Calculations on the band of the bend of OH bonded to Si (mixed with the motion of the slab's own bonds; Si-O stretch of OH bonded to Si; 9 modes per cell) on fully OH-passivated Si(111) (one group on each first-layer atom) (simulation cell of 1.2 nm²) with PBEsol (remark: not checked against measurements; an idealized termination; rough, from few k-points) yield an IR intensity per cell summed over both in-plane directions of 790 km/mol.
Calculations on a lone Ar atom on free-standing graphene missing two adjacent carbon atoms with RPBE-D3(0) on r²SCAN+rVV10 geometries (remark: r2SCAN+rVV10 missed its lab check on the few such cases measured) yield a physisorption energy E_phys (negative if exothermic) of -0.080 eV.
Calculations on an extra Ag atom in amorphous Zr2Al2O7 (charge +1, mean over cells) with PBEsol on r²SCAN geometries (remark: not checked against measurements; a learned potential made the glass) yield an energy barrier to migrate 10 Å from the most stable site of 2.06 eV.
With rev-vdW-DF2, we obtain for SiH3CH3 adsorbed on the Si-terminated (111) face of C54-type TiSi2 after preadsorption of 5.9 I atoms per nm² (A = 1.36 nm²) (remark: this method missed its lab check on clean surfaces; the layer has a lower arrangement that the search missed) a chemisorption or physisorption energy (negative if bound) of -0.34 eV.
With r²SCAN+rVV10, we obtain for the band of the up-and-down vibration of H bonded to three Ru (one mode per cell) at the reacting site after the step N2H4 → NHNH2* + H* (N2H4 dissociates at a bond to H) on bare Ru(0001) (1.0 nm² cell) (remark: not checked against measurements; the product may have lower forms) an infrared intensity I_⊥ (per cell, field perpendicular to the surface plane) of 0.2 km/mol.
Calculations on a N atom occupying an O lattice site next to a Ta atom occupying a Hf lattice site in monoclinic HfO2 (space group #14) (charge +1, spin 1/2, on the O site with 3 Hf at a mean 2.08 Å, about C1 symmetry, nucleus: O with 3 Hf at 2.05 to 2.13 Å, 2.79 Å from the atom with the most spin) with DD-PBE0 on HSE06 geometries (remark: this charge is never the stable one) yield a ¹⁷O Fermi contact term of -6.26 MHz, an electron–nuclear dipolar coupling constant T for ¹⁷O (A∥ = A_iso + 2T) of -4.33 MHz and a Voronoi atomic spin population ρ of 0.025 electrons.
With r²SCAN on r²SCAN+rVV10 geometries, we obtain for a C atom (in a molecule with no bond to the surface; bonded to 2 C; one of 2 alike) of intact adsorbed 3-hexyne on α-cristobalite SiO2(101) slab terminated by 2.4 Me3SiO and 2.4 OH groups per nm² of surface (θ = 0.61 nm⁻²) (remark: one of several forms of this termination; at best metastable, as a reacted form is lower) an initial-state Bader charge of C (no core hole) of -0.01 e, a C Bader charge (core-hole state, incl. hole charge) of -1.29 e and a Bader electron gain ΔN of the adsorbate in response to core ionization (overestimates the transferred charge) of 0.10.
With RPBE//rev-vdW-DF2, we obtain for the reaction MoCp2Cl2* → MoCpCl2* + (Cp)* on Mo(110) precovered with 3.4 C2H5 per nm² (A = 1.75 nm²) (remark: an adsorbed state may be short-lived; it may split as it lands; only an estimate, as no saddle converged) an activation energy from the adsorbed reactant of 0.50 eV.
Calculations on the reaction Ni(CH3)Cl* → NiCl* + CH3* on Al-terminated Ni2Al3(10-11) with optB88-vdW//rev-vdW-DF2 (remark: the same calculation in rev-vdW-DF2 missed its lab check; the saddle has no imaginary mode on a rigid slab) yield an activation energy from the adsorbed reactant of 0.24 eV.
With ωB97M-V/SMD//B3LYP-D4 with no outer waters, we obtain for [Fe(CH2N5)(CH3N5)(OH)2(H2O)2] in aqueous solution (octahedral, sextet, ligand bound by 2 ring N, protonated at ring N; ligand, in any protonation state: 5-aminotetrazolate) a lowest Wiberg bond order from Fe to the ligand's ring N of 0.24, a highest Wiberg bond order from Fe to the ligand's ring N of 0.25, a smallest Fe–O(hydroxide) Wiberg bond index (WBI) of 0.50, a highest WBI among the Fe–OH bonds of 0.54, a Fe–O_w Wiberg bond index (min) of 0.13 and a highest Wiberg bond index (WBI) between Fe and a coordinated water molecule of 0.15.
With ωB97M-V//ωB97X-D3(BJ), we obtain for gaseous GaMe3(py) (name: trimethyl(pyridine)gallium) a C-centred 2p character of the orbital holding the additional electron in the structurally relaxed anion of 72 %, a N-centred 2p character of the orbital holding the additional electron in the structurally relaxed anion of 25 % and a r_rms (added-electron orbital, anion at its optimized geometry) of 2.0 angstrom.
Calculations on a Re atom occupying a Ga lattice site in α-GaN (charge +3, spin 1/2, about Cs symmetry, nucleus: N with 1 Re at 1.86 Å and 3 Ga at 2.06 to 2.14 Å, 1.86 Å from the atom with the most spin) with DD-PBE0 on HSE06 geometries yield a ¹⁴N isotropic hyperfine coupling constant of -1.59 MHz, a ¹⁴N dipolar HFCC A_dip (A∥ = A_iso + 2A_dip) of 2.73 MHz and a Voronoi atomic spin population ρ of 0.041 electrons.